Simulation summary

compound & symmetry & case & theory & remark & electron affinity [eV] \\
\hline
rhombohedral Li16Ta2ON8 & R-3, #148 & (10-14) surface, terminated by Li2N over Li, from the bulk band edges & HSE06 & - & -0.05 \\
monoclinic CsSi(P2O7)F & P21, #4 & (001) surface, terminated by O over Cs, from the bulk band edges & HSE06 & - & 0.28 \\
triclinic C26H20N4O18Tb2 & P-1, #2 & (10-1) surface, terminated by H (out of CH) over 2 H (out of CH2O), O, half a plane of C2H2O2, CO (out of CH2O), C (out of CH) and C2H, from the bulk band edges & HSE06 & 4f levels left out & 3.04 \\
nowackiite (Cu6Zn3As4S12) & - & (10-11) surface, terminated by Zn (out of ZnS) over S (out of AsS) and Cu, from the bulk band edges & r2SCAN & - & 4.07 \\
molysite (ferric chloride) & - & (10-17) surface, terminated by Cl over Fe, from the bulk band edges & r2SCAN+U+rVV10 & - & 6.08 \\
orthorhombic iron dititanate (FeTi2O5) & Cmcm, #63 & (001) surface, terminated by FeO over O, from the bulk band edges & HSE06 & - & 2.24 \\
rhombohedral rhodium trifluoride (RhF3) & R-3c, #167 & (10-10) surface, terminated by RhF3 over RhF3, from the bulk band edges & r2SCAN & - & 5.41 \\
NaGdSe2 & R-3m & (10-11) surface, ending in half a plane of Na over Se, from the bulk band edges & HSE06 & - & 2.81 \\
defect chalcopyrite zinc aluminum telluride & - & (100) surface, terminated by 2 Te over ZnAl2, from the bulk band edges & r2SCAN+rVV10 & - & 4.06 \\
orthorhombic barium gallate (BaGa2O4) & Cmc21, #36 & (010) surface, terminated by Ba over BaO2, from the bulk band edges & HSE06 & - & 0.61 \\
Cs2LiVO4 & Cmc21 & (010) surface, ending in Cs over Cs and O, from the bulk band edges & r2SCAN & - & -0.20 \\
hexagonal LuCuO2 & P63/mmc, #194 & (11-20) surface, terminated by LuCuO2 over LuCuO2, from the bulk band edges & HSE06 & - & 1.03 \\
CaPd3Ti4O12 & Im-3 & (310) surface, ending in 2 Pd (out of Pd2Ti2) over 3 O, from the bulk band edges & r2SCAN & - & 4.68 \\
monoclinic Ag2CdSiTeS3 & Cm, #8 & (110) surface, terminated by half a plane of Cd over S, from the bulk band edges & r2SCAN & - & 4.52 \\
K6Na3AlSb4 & P63/mmc & (10-12) surface, ending in half a plane of K over Sb, from the bulk band edges & HSE06 & - & 1.58 \\
orthorhombic Mg2CdTeSe2 & Cmc21, #36 & (110) surface, terminated by MgSe over CdTe, from the bulk band edges & HSE06 & - & 3.75 \\
orthorhombic ordered Mg0.75Zn0.25O & Pmmm, #47 & (102) surface, terminated by Mg3ZnO4 over Mg3ZnO4, from the bulk band edges & r2SCAN & - & 1.17 \\
orthorhombic Rb3AuPb4 & Pmmn, #59 & (100) surface, terminated by Pb over Rb3AuPb2, from the bulk band edges & r2SCAN & - & 2.75 \\
In4AsP3 & Amm2 & (001) surface, ending in half a plane of In over AsP, from the bulk band edges & r2SCAN+rVV10 & - & 4.06 \\
tetragonal ordered Mg0.5Zn0.5Se & I-42d, #122 & (101) surface, terminated by half a plane of Se over Mg, from the bulk band edges & HSE06 & - & 3.55 \\
orthorhombic iridium tetrafluoride (IrF4) & Fdd2, #43 & (001) surface, terminated by IrF2 over 2 F, from the bulk band edges & r2SCAN & - & 6.50 \\
rhombohedral Zn2Fe3RhO8 & R-3m, #166 & (01-12) surface, terminated by half a plane of Zn over 2 O, from the bulk band edges & HSE06 & - & 3.62 \\
rhombohedral BiSb3Te6 & R3m, #160 & (0001) surface, terminated by Te over Sb, Te and Bi, from the bulk band edges & r2SCAN+rVV10 & - & 4.32 \\
trigonal Sr3Cr2MoO9 & P-3m1, #164 & (10-10) surface, terminated by half a plane of O over SrCrO, 2 O and SrMoO, from the bulk band edges & HSE06 & - & 3.88 \\
triclinic C18H12F4MnN2O6 & P-1, #2 & (10-1) surface, terminated by H over CN (out of CNF), CH (out of CH2O2F), CH, C, C (out of CH) and 2 H, from the bulk band edges & HSE06 & - & 3.20 \\
Ba3SrBiO6 & R-3 & (11-20) surface, ending in Ba2O over O, from the bulk band edges & HSE06 & - & 1.25 \\
monoclinic Ba3Ga10GeO20 & C2/m, #12 & (110) surface, terminated by O over Ga and O, from the bulk band edges & r2SCAN & - & 3.54 \\
monoclinic CoCr2Se4 & C2/m, #12 & (100) surface, terminated by half a plane of Co over Se, from the bulk band edges & r2SCAN & - & 3.94 \\
Zn2Si2As3P & C2 & (11-1) surface, ending in ZnAs over SiAs, from the bulk band edges & r2SCAN & - & 3.83 \\
orthorhombic MnGeO4 & Cmmm, #65 & (110) surface, terminated by O over Ge, from the bulk band edges & HSE06 & - & 7.11 \\
YBO3 & Cmcm & (110) surface, ending in O over B and Y2BO5, from the bulk band edges & HSE06 & - & 0.13 \\
rhombohedral CoGaCr2O6 & R3, #146 & (11-20) surface, terminated by O over 2 O, from the bulk band edges & HSE06 & - & 3.89 \\